First-principles data

Compound & Case & Method & Remark & Mixing energy relative to isostructural HfSTe and HfSSe sheets [meV/atom] \\
\hline
Hf4S4Te3Se & sheet & GGA-PBEsol & doubtful: the reference from which the result counts may be unsound & 1.534 \\